DFT results

r²SCAN predicts that Fe4CuAl5 in P4/mmm has a ⟨V_Bader⟩(Fe) of 18.1 Å3, a ⟨V_Bader⟩(Cu) of 17.2 Å3 and a ⟨V_Bader⟩(Al) of 6.9 Å3.
r²SCAN predicts that HfRuZn11 intermetallic in C2/m has a ⟨V_Bader⟩(Hf) of 16.5 Å3, a ⟨V_Bader⟩(Ru) of 17.9 Å3 and a ⟨V_Bader⟩(Zn) of 14.1 Å3.
r²SCAN predicts that La4Mg3Al intermetallic in P4/mmm has a ⟨V_Bader⟩(La) of 30.7 Å3, a ⟨V_Bader⟩(Mg) of 29.3 Å3 and a ⟨V_Bader⟩(Al) of 33.4 Å3.
r²SCAN gives HoOF in R-3m a ⟨V_Bader⟩(Ho) of 12.6 Å3, a ⟨V_Bader⟩(O) of 13.6 Å3 and a ⟨V_Bader⟩(F) of 12.1 Å3.
r²SCAN predicts that Hf6MnPt2 in Amm2 has a ⟨V_Bader⟩(Hf) of 16.3 Å3, a ⟨V_Bader⟩(Mn) of 20.0 Å3 and a ⟨V_Bader⟩(Pt) of 27.2 Å3.
r²SCAN predicts that manganese zirconium selenide (Mn2ZrSe4) in P4122 has a ⟨V_Bader⟩(Mn) of 14.0 Å3, a ⟨V_Bader⟩(Zr) of 13.6 Å3 and a ⟨V_Bader⟩(Se) of 32.0 Å3.
r2SCAN+rVV10 predicts that RhBa6P2Cl3 in C2/m has a ⟨V_Bader⟩(Ba) of 29.5 Å3, a ⟨V_Bader⟩(Rh) of 38.0 Å3, a ⟨V_Bader⟩(P) of 41.6 Å3 and a ⟨V_Bader⟩(Cl) of 36.2 Å3.
r²SCAN gives VZn intermetallic in P4/mmm a ⟨V_Bader⟩(V) of 12.3 Å3 and a ⟨V_Bader⟩(Zn) of 15.3 Å3.